{"formula": "Li2ZrMoO6", "sg": "R3", "xc": "hybrid DFT (HSE06)", "calculated band gap [eV]": 4.2}
{"formula": "NaTlSe2", "sg": "I4/mcm", "xc": "HSE06+D3", "calculated band gap [eV]": 1.6}
{"formula": "LiSrAs", "sg": "Pnma", "xc": "r2SCAN+rVV10", "effective mass of electrons [m_0]": 0.48}
{"formula": "MgNiSb", "sg": "Pnma", "case": "wavelength: 633, thickness: 10", "xc": "DFT-PBEsol", "minimum plasma energy over polarizations [eV]": 3.71, "reflectance at 633 nm [%]": 38, "negative of the ratio of the real to the imaginary part of the permittivity at 633 nm": 0.00, "lightness index L*": 71, "a* (CIE 1976 L*a*b*)": -4, "b* component in CIE L*a*b* color space": -6}
{"formula": "GaZr2AsTe2", "sg": "P-4m2", "xc": "DFT (r2SCAN)", "net magnetic moment μ [μ_B/atom]": 0.0}
{"formula": "Zr3InB", "sg": "Pm-3m", "xc": "DFT-PBEsol", "room-temperature resistivity [μΩ cm]": 68}
{"formula": "ReTc3", "sg": "P-6m2", "xc": "DFT (r2SCAN)", "calculated band gap [eV]": 0.0}
{"formula": "Ti2NiN", "sg": "Cmcm", "xc": "r2SCAN, from the Fermi surface", "mean intraband plasma frequency [eV]": 3.58}
{"formula": "SrPb(CO3)2", "sg": "Pm", "xc": "DFT (r2SCAN)", "calculated band gap [eV]": 4.6}
{"formula": "LiMgAu2", "sg": "Fm-3m", "xc": "DFT (r2SCAN)", "calculated band gap [eV]": 0.0}
{"formula": "ZnC4O4", "sg": "C2/m", "xc": "HSE06, on the structure from r2SCAN, of the electrons alone, at long wavelengths", "HSE06 birefringence": 0.484, "refractive index n (HSE06)": 1.866}
{"formula": "Dion–Jacobson layered perovskite CsBa2Ta3O10", "xc": "r2SCAN, of the electrons alone, at long wavelengths", "refr. index": 2.013, "double refraction": 0.103}